Simulation summary

[TASK] oxygen-vacancy–nitrogen complex near the interface of an amorphous HfO2 film on amorphous SiO2, 2.0 Å into the amorphous HfO2 from interface 1 (remark: one site in one model; the passivant doesn't stay bonded at the defect; a nearby site is lower; a lower state of another sort isn't counted; includes a wider rearrangement of the stack; the same calculation in HSE06 missed its lab check): (+4/+3) charge transition level above the a-HfO2 VBM = 1.01 eV